MgLaAgIn in F-43m by DFT (PBEsol) → B$_{0}$ 60 GPa
wurtzite gallium arsenide, -0.5% biaxial strain parallel to (11$\bar{2}$0) by PET-OMAD-S (machine-learned potential) → strain energy per atom 0.417 meV per atom, average in-plane stress (tensile positive) -0.626 GPa
Zr3Au2In in P4/mmm by PET-OMat-S (machine-learned potential) → Voigt–Reuss–Hill shear modulus 39.43 GPa, E$_{VRH}$ 105.9 GPa, elastic stiffness coefficient c$_{11}$ 135.4 GPa, elastic stiffness coefficient c$_{12}$ 97.41 GPa, elastic stiffness coefficient c$_{13}$ 93.78 GPa, elastic stiffness coefficient c$_{33}$ 171.8 GPa
CdInAsS in R3m by DFT-LDA → B$_{0}$ 64 GPa
Rb2AsBr5 in I4mm by r2SCAN+D4 → volume per atom 36.1 Å³/atom
CoMnCr4Se8 in F-43m by DFT (PBEsol) (remark: not the ground state) → density of states N(E) averaged over approximately E$_{F}$ ± 0.4 eV 0.569 states/eV per atom, degree of spin polarisation around E$_{F}$ -14.97 %, largest atomic spin magnetic moment 3.927 Bohr magnetons
Ag$_{2}$Al$_{2}$Se$_{2}$TeS in P1, pressure: 2 GPa by DFT (PBEsol) → softest optical mode frequency at q = 0 (negative if unstable) 32.14 cm-1, average ε$_{∞}$ 7.776, directionally averaged long-wavelength refractive index 2.789
NbCo$_{2}$B$_{2}$ in I4/mmm by DFT (PBEsol) → density of states N(E) averaged over approximately E$_{F}$ ± 0.2 eV 0.648 states/eV per atom, Voigt–Reuss–Hill shear modulus 188.7 GPa, E$_{VRH}$ 469.0 GPa, elastic stiffness coefficient c$_{11}$ 494.3 GPa, elastic stiffness coefficient c$_{12}$ 215.1 GPa, elastic stiffness coefficient c$_{13}$ 199.7 GPa
tetragonal SrRbH2F in P4/mmm, tetragonal by WC → softest optical mode frequency at q = 0 (negative if unstable) -88.56 cm-1
VPt$_{2}$ in I4/mmm by HISS+SOC → theoretical electronic band gap 0.00 eV
SrRh2B2N in I4/mmm, at 10 GPa by DFT (PBEsol) (remark: without LO-TO splitting) → top zone-centre optical mode 1261 cm-1
Ba$_{2}$CuAuO$_{4}$ in P4/mmm, -1% biaxial strain parallel to (100) by PBEsol+D3(BJ) → magnetic moment per atom 0.00 μ_B/atom
B2AsP in P-4m2 by RPA@r2SCAN → energy relative to the composition-weighted average of BP and BAs in their F$\bar{4}$3m forms 19.48 meV per atom
MoNi$_{5}$ in P$\bar{6}$2m by HSE06 hybrid DFT → softest optical mode frequency at q = 0 (negative if unstable) 130.5 cm-1
KNaTeBr$_{6}$ in P312, +1% uniaxial deformation along [11$\bar{2}$0], cell otherwise fixed by DFT (PBEsol) (remark: without LO-TO splitting) → top zone-centre optical mode 197 cm-1
CdI2-type silicon disulfide, uniaxially strained by +0.75% along [11$\bar{2}$0] by PBEsol on HSE06 bands + spin-orbit coupling → electron mobility averaged over all directions at 300 K 138.8 cm²/Vs, μ$_{e}$ along the stress axis at 300 K 290.9 cm²/Vs, mean transverse electron mobility (⊥ to the loading axis, 300 K) 62.78 cm²/Vs, hole mobility μ$_{h}$ at 300 K (averaged over directions) 51.47 cm²/Vs, 300 K mobility of holes in the loading direction 55.55 cm²/Vs, mean transverse hole mobility μ$_{h}$ (⊥ loading axis, T = 300 K) 49.43 cm²/Vs
Ba$_{2}$Ag$_{2}$Bi$_{2}$SeS$_{5}$ in Pm by HSE06 hybrid DFT → volume per atom 26.8 Å³/atom
Sc$_{4}$Au$_{3}$In in R$\bar{3}$m, pressure: 3 GPa by HSE06 hybrid DFT → softest optical mode frequency at q = 0 (negative if unstable) 24.28 cm-1
CdZn3Se3Te in R3m by r2SCAN meta-GGA (remark: doubtful) → static dielectric constant 10.2
tantalum pentoxide (Ta$_{2}$O$_{5}$) in Cmmm, +3.6% shear, axes [100] and [010] by DFT-LDA → theoretical electronic band gap 2.14 eV [measured: unstrained Ta2O5 (phase not stated): band gap = 4.0 eV (approximate)]
ScCo$_{3}$C in Pm$\bar{3}$m, keeping the ScRh$_{3}$C lattice by DFT-LDA → density of states N(E) averaged over approximately E$_{F}$ ± 0.2 eV 0.679 states/eV per atom, largest atomic spin magnetic moment 0.000 Bohr magnetons
Cu$_{2}$AlBiO$_{6}$ in R3 by DFT (PBEsol) (remark: doubtful: the cell is unstable against strain in DFT) → elastic stiffness coefficient c$_{11}$ 240.4 GPa, elastic stiffness coefficient c$_{12}$ 177.4 GPa, elastic stiffness coefficient c$_{13}$ 105.0 GPa, elastic stiffness coefficient c$_{33}$ 208.4 GPa, elastic stiffness coefficient c$_{44}$ -4.33 GPa
ZrV3B4 in Pmm2 by PET-OMat-S (machine-learned potential) → B$_{0}$ 226 GPa
La$_{6}$Ti$_{3}$O$_{2}$ in I4/mmm by MACE-MPA-0 (machine-learned potential) → Voigt–Reuss–Hill shear modulus 16.09 GPa, E$_{VRH}$ 42.47 GPa, elastic stiffness coefficient c$_{11}$ 70.34 GPa, elastic stiffness coefficient c$_{12}$ 26.76 GPa, elastic stiffness coefficient c$_{13}$ 31.48 GPa, elastic stiffness coefficient c$_{33}$ 42.54 GPa